formula; case; theory; remark; shortest distance from the molecule's Cl to the surface's Hf [Å]; shortest distance from the molecule's Hf to the surface's O [Å]; Δz of the precursor's Hf from the undisturbed layer's top heavy atom, positive above it [Å]; adsorbate net charge from Bader analysis [e]
amorphous HfO2 with 6.7 OH per nm²; "HfCl4 adsorbed on a full inhibitor layer of CF3C2H4SH (bound by CF3C2H4SH + OH* → C3H4SF3* + H2O; 3.3 per nm²), less one molecule per cell,, 1.19 nm² cell"; r²SCAN+rVV10; one patch of a glass that a learned potential made; 2.76; 2.03; -0.9; -0.08